Compound; System; Functional; Remark; Result
amorphous phase of InGaZnO₄ (3 K/ps quench); "O atom (bonded to 1 In, 1 Ga and 1 Zn; 2.69 Å from the defect) at an O vacancy (charge 0; the missing O was bonded to 1 Ga and 2 Zn; nearest metals Ga at 1.4 Å, Zn at 1.8 Å, Zn at 1.9 Å, Ga at 2.9 Å and Ga at 3.0 Å)"; LAK on r2SCAN geometries; "such values missed their lab check; a learned potential made the glass"; C_Q(¹⁷O) 4.77 MHz
methylated amorphous SiO2 (a model of SiOCH), with 2.8 Si-CH3 and 1.4 OH per nm²; "reaction [C4H12NSi]* + Ru(acac)2(CO)2 → [C4H12NSi]Ru(acac)2(CO)* + CO (Ru(acac)2(CO)2 = bis(acetylacetonato)dicarbonylruthenium) at a full inhibitor layer of bis(dimethylamino)dimethylsilane (bound by SiMe2(NMe2)2 + H* → SiC4H12N* + C2H7N; 0.7 per nm²), 1.45 nm² cell, gas at 10 Pa"; transition-state theory on ωB97M-V//r2SCAN+rVV10; "not checked against measurements; one patch of a glass that a learned potential made; the slab may have a lower form; with estimated vibrations"; log10[k(250 °C)/s⁻¹] for the adsorbed precursor state reacting -6.4